DFT results

Within r2SCAN+rVV10, I-covered InP(110) at a coverage of 5.4 I atoms/nm², starting from the clean surface (cell area 1.47 nm²) (remark: a rebuilt layer, which a real surface needn't reach; from a provisional projection) is found to have a bond-averaged I-In ICOHP for added I atoms with In coordination number 2 of -3.43 eV and a mean ICOBI per I–In bond, added I with 2 In neighbours of 0.63.